Compound & Symmetry & System & Functional & Result \\
\hline
rhombohedral Rb3Mo2N5 & #167 & temperature: 300 & Boltzmann equation in r2SCAN & mean phonon Γ/ω (r2SCAN, 300 K) 40.4 % \\
cubic SiTe & #198 & - & HSE06 with spin-orbit coupling & minimum direct gap minus fundamental gap from HSE06 with spin-orbit coupling 0.11 eV; Eg(HSE06) − Eg(HSE06+SOC) 0.03 eV \\
tetragonal Pt2Au4Ga & #123 & - & r2SCAN & majority-minus-minority spin polarisation of the current 0.00 %; minimum directional plasma frequency 7.16 eV; largest principal value of the plasma frequency tensor 8.50 eV; ρ0λ 10.7 10⁻¹⁶ Ω m²; resistivity times electron mean free path along the axis where the product is smallest 9.5 10⁻¹⁶ Ω m²; ρλ along the worst axis 11.4 10⁻¹⁶ Ω m² \\
monoclinic KAsTeS & #9 & - & r2SCAN+rVV10 & enthalpy of formation -0.66 eV atom⁻¹ \\